Calculated properties

Task: estimate the PBEsol ΔSCF on r2SCAN+rVV10 geometries result for a C atom (bonded to H, N and C; one of 2 alike) of intact adsorbed pyridine on F-covered anatase TiO<sub>2</sub>(101) surface with 5.2 nm⁻² terminal and 5.2 nm⁻² bridging F (coverage = 0.86/nm2) (remark: its lab check passed, but had no case like this).
Answer: core-level C 1s binding energy (from the vacuum level of the adsorbate-free surface, calibrated to one measured line) 292.06 eV

Q: What does HSE06 ΔSCF on r2SCAN+rVV10 geometries give for a C atom (in a molecule with no bond to the surface; bonded to 2 H, N and C; one of 4 alike) of intact adsorbed Hf(NEtMe)4 on β-Si3N4(0001) with 6.0 NH2 and 6.0 NH per nm² (coverage 0.67 per nm²) (remark: its lab check passed, but had no case like this)?
A: The core-level C 1s binding energy (from the vacuum level of the adsorbate-free surface, calibrated to one measured line) is 290.33 eV.

Q: What does r2SCAN ΔSCF on r2SCAN+rVV10 geometries give for a C atom (bonded to 3 H and N; C-N 1.47 Å; one of 5 alike) of intact adsorbed Al(NMe2)3 on pristine iridium (111) substrate (coverage = 0.98/nm2) (remark: its lab check passed, but had no case like this)?
A: The core-level C 1s binding energy (from the Fermi level, calibrated to one measured line) is 284.94 eV.

Q: What does RPBE ΔSCF on r2SCAN+rVV10 geometries give for a C atom (bonded to H and 2 C, and to Ru of the surface; one of 4 alike) of intact adsorbed NiCp2 on pristine ruthenium (0001) substrate (coverage = 0.99/nm2) (remark: its lab check passed, but had no case like this; partly dissociated, with a bond stretched by over 18%)?
A: The core-level C 1s binding energy (from the Fermi level, calibrated to one measured line) is 283.91 eV.